Simulation summary

[transition-state theory on rev-vdW-DF2//r2SCAN+rVV10] bare Cu(111), reaction HfCl4 → HfCl3* + Cl* at a full inhibitor layer of (dimethylamino)dimethyl(octyl)silane (bound by SiMe2(nOct)(NMe2) → SiC12H28N* + ½ H2; 1.3 per nm²), less one molecule per cell,, 1.48 nm² cell, gas at 10 Pa (remark: not checked against measurements; with estimated vibrations): Arrhenius activation energy of the reaction from the adsorbed state at 250 °C = 0.26 eV, log k (base 10, k in s⁻¹) for the surface reaction from the adsorbed state at 250 °C = 10.6, log10 of the rate constant of the reverse reaction in s⁻¹ at 250 °C = 12.1, base-10 logarithm of the per-site forward rate in s⁻¹ at 250 °C, assuming no reverse reaction = 4.1
[r2SCAN-D4//ωB97X-D3(BJ)] gas-phase electron-impact dissociative ionization e + SnOF → SnO⁺ + F + 2e (remark: not checked against measurements): 0 K thermochemical limit for the reaction = 12.75 eV
[LAK on r2SCAN geometries] amorphous InGaZnO4 cooled from the melt at 270 K/ps, In atom (neighbours O at 2.05, 2.09, 2.11, 2.13 and 2.16 Å; nearest metal Zn at 3.07 Å; 2.3 Å from the defect) at an O vacancy (charge +2; the missing O was bonded to 3 In and 1 Ga; nearest metals In at 2.2 Å, In at 2.3 Å, Ga at 2.3 Å, In at 2.7 Å and In at 3.4 Å) (remark: such values missed their lab check, which had only other elements; a learned potential made the glass; the structure isn't a minimum in HSE06): C_Q(¹¹⁵In) = 286 MHz, asymmetry parameter of the nuclear quadrupole interaction = 0.27
[hybrid DFT (HSE06)] B1 magnesium oxide, Cd on the Mg site (CdMg), global-minimum configuration found for each charge state (remark: the supercell may bias an open shell's anisotropy; not checked against measurements): hydrostatic strain-induced shift in formation energy for charge state q = +1 at ΔV/V = -1.5%, with EF at the valence band maximum = 134 meV, hydrostatic strain-induced shift in formation energy for charge state q = +1 at ΔV/V = +1.5%, with EF at the valence band maximum = -129 meV, strain-induced change in formation energy of the defect in charge state +1 with the Fermi level at the valence band maximum, most favourable orientation, (001) biaxial strain of -2% = 225 meV, strain-induced change in formation energy of the defect in charge state +1 with the Fermi level at the valence band maximum, most favourable orientation, (001) biaxial strain of +2% = -238 meV, change in defect formation energy at -1% strain under uniaxial stress along [110] for charge state +1, most favorable orientation, Fermi level at the VBM = 70 meV, change in defect formation energy at +1% strain under uniaxial stress along [110] for charge state +1, most favorable orientation, Fermi level at the VBM = -22 meV
[LDA on r2SCAN+rVV10 geometries] Gd-doped 180° (100) domain wall (Gd on the Hf site) in the polar orthorhombic Pca2_1 phase of HfO2, with the tetragonal pattern reversed and the polar layers in register, charge -1, defect at (0, 0, 0) of the non-polar parent's cell, one defect per 51 Å² of wall, wall moving with oxygen crossing the cation plane (remark: not checked against measurements): clean-wall barrier for an equal wall area = 0.124 eV
[DFT (r2SCAN)] a-InGaZnO (In:Ga:Zn = 4:2:3), In atom (bonded to 6 O; 3.08 Å from the defect) at interstitial H (charge +1; as a hydroxyl; nearest metals Zn at 2.4 Å, In at 2.5 Å, Zn at 2.6 Å, In at 2.7 Å and Ga at 3.0 Å) (remark: not checked against measurements; a learned potential made the glass; without the cell's charged background, about 0.2 eV higher per unit of positive charge; with the core hole its sign may differ): In 1s binding energy shift in the initial-state approximation, relative to the In mean in the pristine film = -0.32 eV, change in the atom's initial-state In 1s binding energy on introducing the defect = 0.19 eV
[DFT (r2SCAN)] initially bare TiN(100), then modified (N replaced by O: 8.4 per nm²), recoil ejection of Ti from the surface, kick along the outward normal to the Ti atom, which has 2 Ti-N and 3 Ti-O bonds to the surface and lies 0.36 Å below the highest atom, 0.71 nm² cell at 0 K (remark: not checked against measurements; the free atom's calculated spin isn't the real one's): E_removal (neutral Ti to infinite separation, unrelaxed) = 6.93 eV
[collision-limit rate theory on r2SCAN-D4//ωB97X-D3(BJ)] gas-phase conversion of ScBr3 to Sc(SiHCl2)Br2 via silylation by SiH2Cl2 with release of HBr (remark: not checked against measurements; no saddle was found, and the real rate may be far lower): upper-bound log₁₀[k∞(100 °C)/(cm³ molec⁻¹ s⁻¹)] = -31.3, upper-bound log₁₀[k∞(200 °C)/(cm³ molec⁻¹ s⁻¹)] = -26.8, upper-bound log₁₀[k∞(300 °C)/(cm³ molec⁻¹ s⁻¹)] = -23.8, upper-bound log₁₀[k∞(400 °C)/(cm³ molec⁻¹ s⁻¹)] = -21.6